First-principles data

formula  theory  remark  ΔE_diss(0 K) [eV]
the gas-phase dissociation MoOCl(OtBu)⁺ → MoCl(OtBu) + O⁺  ωB97M-V//ωB97X-D3(BJ)  not checked against measurements  12.42
gas-phase dissociation GaMe3(PMe3)⁺ → GaMe2(PMe3)⁺ + CH3  ωB97M-V//ωB97X-D3(BJ)  not checked against measurements  0.39
gas-phase dissociation TiF2(NMe2)⁺ → TiF(NMe2)⁺ + F  ωB97M-V//ωB97X-D3(BJ)  not checked against measurements  5.44
Zn(SiCl₃)Cl⁺ → Cl⁺ + Zn(SiCl₃) in the gas phase  ωB97M-V//ωB97X-D3(BJ)  not checked against measurements  7.53